DFT results

| compound | symmetry | method | difference between the lowest direct and fundamental band gaps (E_dir − Eg) in DD-r2SCANH [eV] |
|---|---|---|---|
| BiScHf2O8 | P2 | DD-r²SCANH with spin-orbit coupling | 0.00 |